First-principles data

formula & method & energy difference ΔE vs. the rock salt (B1) structure [meV per atom] \\
\hline
NiAs-type magnesium selenide & MACE-MPA-0 (machine-learned potential) & 7.01 \\